[r2SCAN with HSE06 band edges] Ge, Er substitutional (remark: an unsure finite-size correction; not converged with the cell's size; spin-orbit coupling matters here, and is left out; a charge may not be stable; this method missed its lab check; 4f levels left out): (+1/-1) charge transition level above the VBM = 0.06 eV, (+1/-1) charge transition level below the CBM = 0.70 eV
[PBEsol on r2SCAN geometries] Ta₄N₃ (I4/mmm, no. 139), aluminum impurity atoms dissolved, an ordered alloy, rich limits set by the pure elements or spontaneous vacancies, ignoring other compounds (remark: the same calculation in r2SCAN missed its lab check): activation energy for Ta-vacancy-mediated diffusion at equilibrium under Ta-rich conditions, referenced to the most stable site = 4.67 eV, equilibrium activation energy for diffusion by the Ta vacancy mechanism, relative to its most stable site (N-rich limit) = 3.67 eV
[PBE0-D3(BJ)] gas-phase reaction SiH3(SH) → SiH3 + SH (remark: not checked against measurements): ΔH_diss(298 K) of the bond = 359.3 kJ mol⁻¹, molar reaction entropy Δ_rS_m at 298 K and 1 bar = 140 J/(mol K)
[G0W0@r2SCAN + r2SCAN relaxation energies] AlN, substitutional W on the Al site (remark: spin-orbit coupling matters here, and is left out; less sure for a partly filled d or f shell; the host's gap may be too narrow; not converged with the cell's size; not checked against measurements): (0/-1) charge transition level above the VBM = 5.07 eV
[DFT-r2SCAN] amorphous In-Ga oxide (In:Ga = 1:1), Ga atom (bonded to 4 O; 1.69 Å from the defect) at an O vacancy (charge +2; the missing O was bonded to 1 In and 2 Ga; nearest metals Ga at 1.7 Å, Ga at 1.8 Å, In at 2.1 Å, Ga at 3.0 Å and Ga at 3.2 Å) (remark: such values missed their lab check; a learned potential made the glass): C_Q (e²qQ/h) of ⁷¹Ga = 15.3 MHz, η (EFG) = 0.28
[DFT-HSE06] InGaZnO₄ (P2/m, no. 10), Si-O pair (Si_Ga–Oᵢ), Ga and Zn ordered in rows, charge 0, spin 1/2, about C1 symmetry, nucleus: In with 6 O at 2.14 to 2.26 Å, 3.59 Å from the atom with the most spin (remark: this charge is never the stable one; the isotropic part lacks core polarization): indium-115 isotropic HFC constant = 2.26 MHz, anisotropic ¹¹⁵In hyperfine interaction constant b (A∥ = a + 2b) = 0.37 MHz
[transition-state theory on r2SCAN+rVV10] clean (111) surface of copper, reaction [C5H4N]* + HfI4 → I* + [C5H4N]HfI3* at a full inhibitor layer of pyridine (bound by pyridine → C5H4N* + ½ H2; 4.7 per nm²), less one molecule per cell,, 1.48 nm² cell, gas at 10 Pa (remark: not checked against measurements; a higher saddle may lie on the way; with estimated vibrations): log10 of the site-normalized forward reaction rate in s⁻¹ at 250 °C, treating the reaction as irreversible = 3.9
[B2GP-PLYP-D3(BJ)//ωB97X-D3(BJ)] gas-phase dissociative ionization e⁻ + SnMe2 → SnMe⁺ + CH3 + 2 e⁻ (remark: not checked against measurements): thermochemical threshold at 0 K = 9.04 eV
[PBE0-D3(BJ) on r2SCAN+rVV10 geometries] porous OSG (SiCOH) with CH3/Si = 2/3 (Si₂₇C₁₈O₄₅H₅₄ cell), reaction Si-CH3 + H2 → Si-H + CH4 of one molecule with one Si-CH3 bond, at one 1.83 Å bond picked for a low product, with the attacked Si bonded to 3 O and 1 C, and the leaving C to 3 H and 1 Si at angles of 110°, 110° and 111° to the bond (remark: not checked against measurements; the glass is a bond-switching model): pre-reaction complex (PRC) formation energy from the free gas molecule and the empty glass host = 0.27 eV
[DFT-r2SCAN] MoSi₂ (I4/mmm, no. 139), unsupported (001) film with a thickness of 0.39 nm, made, 3 atomic layers, both faces Si-terminated and cut 1.29 Å above the next Mo layer (remark: the relaxation wasn't fully converged; magnetic here, unlike the bulk, perhaps spuriously; functionals differ widely on its moments): maximum atomic magnetic moment = 0.62 Bohr magnetons, min. on-site moment μ_min (negative if antiparallel to μ_max) = 0.08 Bohr magnetons, sum of local magnetic moments per 3-atom cell = 0.78 Bohr magnetons
[DFT-PBEsol] monoclinic P21/c Hf₀.₅Zr₀.₅O₂ with 3.12% cation-site Sr doping and 1.56% of O sites vacant for charge compensation, stress-free, one quasi-random Zr16Hf15SrO63 cell (remark: not checked against measurements): tr(ε∞)/3 = 5.07
[scalar-relativistic Hartree-Fock] isolated Ru⁰–Cd⁰ atom pair, lowest electronic state found, classical scattering by the repulsive part of the potential, by centre-of-mass energy (remark: not checked against measurements): momentum-transfer cross section at 100 eV = 5.25 Å², momentum-transfer cross section at 300 eV = 3.26 Å², momentum-transfer cross section at 1000 eV = 1.85 Å², momentum-transfer cross section at 3000 eV = 1.02 Å²
[r2SCAN-D4//ωB97X-D3(BJ)] electron-induced loss of a singly charged bromine cation from gas-phase ZnHBr leaving neutral ZnH and 2 free electrons (remark: not checked against measurements): thermochemical threshold at 0 K = 15.88 eV
[r2SCAN-D4/SMD//B3LYP-D4] Si-Cl cleavage in Si(SiH₃)₃-Cl by F⁻ (halogen-etched Si cluster model, aqueous), 1 further explicit water, etchant at 1 mol/L, associative path (remark: this method missed its lab check; with so few waters the separated reactants lie too high, so the etchant seems too reactive): Gibbs free energy of the reactant complex relative to the separated reactants at 25 °C = 19.0 kJ mol⁻¹, free energy of the adduct intermediate relative to the isolated reactants at 25 °C = -61.0 kJ mol⁻¹, product-complex free energy at 25 °C, referenced to the free reactants = -66.8 kJ mol⁻¹
[HSE06 ΔSCF on r2SCAN+rVV10 geometries] amorphous SiO₂ surface with OH at an areal density of 4.1 nm⁻², N atom (in C3H8HfN; bonded to 2 C and Hf) of the adsorbed product of the step O-H* + (O)2Hf(NEtMe)2* → (O)3Hf(NEtMe)* + HNEtMe (earlier: Hf(NEtMe)4 binds at O-H and loses NEtMe as HNEtMe, then the grafted group loses NEtMe as HNEtMe to another O-H), coverage 0.69 per nm² (remark: not checked against measurements; one small patch, and a learned potential made the glass; the surface is metastable, as it has a lower form; the product may have lower forms): N 1s core-electron binding energy (CEBE) relative to that of N with 2 C and one Hf as bonded neighbors in the free TEMAH molecule = 0.91 eV
[LC-ωPBE-D3(BJ)/SMD//B3LYP-D4 with no outer waters] aqueous conversion of [Co(C3H4N2)(OH)(H2O)4]²⁺ (octahedral, singlet, ligand bound by 1 ring N, protonated at ring N) to [Co(C3H3N2)(H2O)5]²⁺ (octahedral, quintet, ligand bound by 1 ring N), balanced by liquid water; ligand, in any protonation state: pyrazole (remark: not checked against measurements): change in standard Gibbs free energy at 25 °C = 24.5 kJ mol⁻¹
[r2SCAN with HSE06 band edges] Si, Nb substitutional (remark: less sure for a partly filled d or f shell): (+1/0) charge transition level above the VBM = 0.42 eV, (+1/0) charge transition level below the CBM = 0.72 eV, (0/-1) charge transition level above the VBM = 0.71 eV, (0/-1) charge transition level below the CBM = 0.43 eV; vs experiment: Si (Fd-3m): defect level below the conduction band = 0.62 eV (for Nb, donor, Nb implanted, junction space-charge techniques), defect level below the conduction band = 0.28 eV (for Nb, acceptor, Nb implanted, junction space-charge techniques)
[DFT-HSE06] oxygen vacancy (V_O) close to the interface between amorphous HfO₂ and amorphous InGaZn₄O₇, 3.7 Å into the amorphous HfO2 from interface 1, at a site bonded to 3 Hf, Fermi level at the VBM of amorphous InGaZn4O7, against O2 molecules (remark: one site in one model; the defect moves or rebonds away from this site; not converged with the cell's size; a lower structure may be missing; not checked against measurements): defect formation energy E_f for q = +2 = -3.35 eV
[r2SCAN+rVV10] hydroxylated α-Al2O3(0001), with 15.3 bridging OH per nm², O atom (in C2H6AlO3; bonded to C and O; accepting an H bond from O) of the adsorbed product of the step O-AlMe2* + O3 → O-AlMe(CH2-OOOH)* (earlier: AlMe3 monomer binds at O-H and loses Me as CH4), coverage 0.73 per nm² (remark: the product may have lower forms): O–C bond length = 1.44 Å, O–O bond length = 1.47 Å, accepted H-bond length (H···acceptor, O donor) = 1.88 Å, height h above the top non-H atom of the adsorbate-free slab = 2.7 Å
[optB88-vdW//rev-vdW-DF2] AlH(N(CH₃)₃)* → AlH* + N(CH₃)₃* on Al/Co-terminated CoAl(110) (remark: the same calculation in rev-vdW-DF2 missed its lab check; further bonds break past the saddle): transition-state energy relative to the adsorbed reactant = 1.17 eV
[PBEsol on rescaled r2SCAN geometries] Ru (P6₃/mmc, no. 194), unsupported (0001) film with a thickness of 0.85 nm, made, 4 atomic layers (remark: this method missed its lab check on elements' work functions): work function = 5.15 eV
[BEEF-vdW on rescaled rev-vdW-DF2 geometries] one magnesium atom replacing aluminum in the uppermost plane of the aluminum-terminated (001) face of theta-CuAl₂ (remark: the same calculation in rev-vdW-DF2 missed its lab check on pure metals; run without spin, though it may be magnetic): substitution energy of Mg for Al relative to bulk Mg and bulk Al = -0.25 eV, seg. energy (ref. like site at depth 4.7 Å, negative favors this site) = -0.30 eV
[ωB97M-V//r2SCAN+rVV10] amorphous AlF3, reaction AlH* + 2 F* → Al vacancy + AlHF2(g) at a top Al atom (originally bonded to 5 F), 1.39 nm² cell (remark: not checked against measurements; one site of one small amorphous model): energy change on desorption of the etch product = 4.02 eV
[RPBE ΔSCF on r2SCAN+rVV10 geometries] bare, unpassivated (001) surface of the C54 polymorph of TiSi₂, N atom (bonded to H, C and N, and to Ti of the surface) of intact adsorbed benzotriazole, coverage 0.64 per nm² (remark: not checked against measurements; the thin slab distorts; the surface is metastable, as it has a lower form): core-level N 1s binding-energy shift (relative to N bonded to H, C and N in gaseous benzotriazole, after adding the adsorbate-free surface's work function) = -2.48 eV
[HSE06-D3(BJ)//r2SCAN+rVV10] fluorinated β-Ga2O3(010), with 11.6 F per nm², reaction Ga* + 3 F* + 2 HI(g) → Ga vacancy + GaFI2(g) + 2 HF(g) at a top Ga atom (originally bonded to 3 F and 2 O), 1.37 nm² cell (remark: r2SCAN+rVV10 missed its lab check on which materials etch; the surface is metastable, as it has a lower form): net reaction energy per atom removed = 2.96 eV
[harmonic transition-state theory on rev-vdW-DF2] MoCl₅* + SiH₃* → MoCl₄* + SiH₃Cl* on Mo(110) (remark: this method missed its lab check on barriers; only an estimate, as no saddle converged; further bonds break past the saddle): common logarithm of the rate constant of the forward reaction in s⁻¹ per site, at 200 °C and unit coverages = 5.9, common logarithm of the rate constant of the forward reaction in s⁻¹ per site, at 300 °C and unit coverages = 7.0, common logarithm of the rate constant of the forward reaction in s⁻¹ per site, at 400 °C and unit coverages = 7.8, log10 of the reverse reaction rate per site in s⁻¹ at unit coverages and 300 °C = 3.7
[ωB97X-D3(BJ)] gaseous BMe2(SMe)⁺, doublet, cation of: (methanethiolato)dimethylborane: Hirshfeld atomic charge of B = 0.23 e, charge per CH3 ligand (Hirshfeld) = 0.07 e, Hirshfeld charge on the methanethiolato ligand = 0.63 e, B Hirshfeld spin population = 0.03, Hirshfeld spin population on each methyl ligand = 0.03, Hirshfeld spin population on the methanethiolato ligand = 0.91
[transition-state theory on optB88-vdW//r2SCAN+rVV10] NH₂/NH-terminated amorphous Si₃N₄ (4.3 NH₂/nm², 4.3 NH/nm²), reaction [C11H19O2]* + MoO2Cl2 → Cl* + [C11H19O2]MoO2Cl at a full inhibitor layer of 2,2,6,6-tetramethyl-3,5-heptanedione (enol) (bound by Hthd + NH2* → C11H19O2* + NH3; 1.7 per nm²), 1.16 nm² cell, gas at 10 Pa (remark: not checked against measurements; from a constrained structure, not a true saddle; its edge-sharing tetrahedra may be unusually reactive; one patch of a glass that a learned potential made; the slab has a lower form; with estimated vibrations): log10(k/s⁻¹) from the adsorbed state at 400 °C = -13.1
[r2SCAN+rVV10//rev-vdW-DF2] (3 1 0)-oriented CuAl surface (C2/m, no. 12), outer planes as cut: Cu/Al/Cu/Cu at depths of 0.0/0.3/0.6/0.8 Å, axes: 12.1 × 4.1 × 6.9 Å (remark: not checked against measurements): vacuum work function = 4.6 eV
[r2SCAN+rVV10//rev-vdW-DF2] CHCCHC adsorbed on Rh(111) (remark: the same calculation in rev-vdW-DF2 missed its lab check; the slab's lower magnetic state isn't used): formation energy with CH₄(g) and H₂(g) as reference states = 4.73 eV
[r2SCAN + Landauer transport] bcc Mo(110) / bcc W(110) junction, listed from the bottom up, strained by up to 0.3%, close-packed rows parallel (remark: this method missed its lab check; an idealized interface): specific resistance = 0.287 fΩ m², mean electron reflectance for upward incidence from the lower Mo = 35.0 %, mean electron reflection probability for incidence from the upper W = 7.91 %, conductance per area from the Landauer formula = 0.7471 ×10¹⁵ S/m²
[DFT-HSE06] O vacancy near the interface of monoclinic HfO₂ with its (001) face on amorphous SiO₂, 2.5 Å into the monoclinic HfO2 from interface 1, at a site bonded to 4 Hf (remark: one site in one model; this method missed its lab check): height of the +2/0 charge-state transition level above the valence band maximum of monoclinic HfO₂ = 3.53 eV, ε(+2/0) below the conduction band minimum of monoclinic HfO₂ = 2.15 eV, thermodynamic charge-state transition energy (+2/0) measured from the valence band top of amorphous SiO₂ = 4.08 eV, (+2/0) charge transition level below the CBM of amorphous SiO₂ = 3.39 eV, height of the 0/-1 charge-state transition level above the valence band maximum of monoclinic HfO₂ = 5.09 eV, ε(0/-1) below the conduction band minimum of monoclinic HfO₂ = 0.59 eV